DFT (r2SCAN) predicts that trigonal V₃PtBe₈ intermetallic (P3m1) has a formation energy of -0.39 eV/atom.